Simulation summary

Task: estimate the rev-vdW-DF2 result for a neutral Co-on-Fe antisite in Mg2FeCo3 (space group R-3m) (24-atom cell, from the pure elements) (remark: doubtful: it includes the strain energy of another functional's geometry).
Answer: formation energy -0.10 eV

Task: estimate the LDA result for a neutral Se vacancy (site 5 of 8) in Cd4HgZn3Se8 (space group Cm) (32-atom cell, from the pure elements) (remark: doubtful: it includes the strain energy of another functional's geometry).
Answer: formation energy 3.29 eV

Q: What does PBEsol give for neutral Hf on the Zr site (HfZr) in HfZrAu2 (space group P4mm) (32-atom simulation cell, with respect to the elemental phases)?
A: The formation energy is 0.03 eV.

Q: What does r2SCAN+SOC give for a neutral Te vacancy defect (VTe) (site 3 of 3) in Pb4SnSe2Te3 (space group Imm2) (30-atom simulation cell, with respect to the elemental phases) (remark: doubtful: it includes the strain energy of another functional's geometry)?
A: The formation energy is 1.90 eV.